Formula; Space group; Case; Method; Result; observed
TaNbC; #156; -; DFT-r2SCAN; "density 11.33 g/cm³; energy above competing phases 3 meV/atom; cohesive energy 7.98 eV/atom; states at Fermi level 0.23 per eV per atom"; -
Li₂Mg₂Hg₃Al₂S₉; #8; -; r2SCAN+rVV10; bulk modulus 53 GPa; -
CsY₁₂Bi₉Te₆; #162; -; r2SCAN+rVV10; formation energy -1.3 eV/atom; -
InIr(BO₃)₂; #148; -; DFT-HSE06; computed least direct gap 4.19 eV; -
Nb₃Si₅As(201) slab; #5; -; r2SCAN+rVV10; work function 4.4 eV; -
RuIrTe4; P21/c; (10-1) surface; r2SCAN+rVV10; surface energy 1.0 J/m2; -
Fe₃CoB₄; #25; -; DFT-r2SCAN; formation energy -0.3 eV/atom; -
LuCuSe₂; #12; -; DD-RSH-CAM with spin-orbit coupling; computed band gap 2.2 eV; -
AlIrV₂O₈; #12; -; r2SCAN+U; formation energy -2.2 eV/atom; -
beta-krypton(II) fluoride; #136; -; r2SCAN+rVV10; formation energy -0.1 eV/atom; KrF2 (solid): formation enthalpy = 20 kJ/mol (298 K)
CaNiSb; #216; -; DFT-r2SCAN; "density 5.61 g/cm³; energy above competing phases 162 meV/atom; cohesive energy 3.68 eV/atom; states at Fermi level 0.97 per eV per atom"; -
CsB₄C₂N₃; #15; -; DFT-r2SCAN; formation energy -0.9 eV/atom; -
SrMg₂Al₂N₄(100) slab; #83; -; DFT-r2SCAN; surface energy 1.6 J/m2; -
Li2MgCl4; Fd-3m; -; DFT-r2SCAN; "density 2.08 g/cm³; energy above competing phases 38 meV/atom; cohesive energy 3.51 eV/atom"; -
Ni₆PtO₈; #225; -; DFT-r2SCAN; "density 7.61 g/cm³; cohesive energy 4.79 eV/atom"; -
scandium orthoaluminate (ScAlO₃); #161; (112̄0) surface plane, against: SiC; DFT-r2SCAN; "semilocal ionisation energy 7.33 eV; semilocal electron affinity 2.06 eV"; -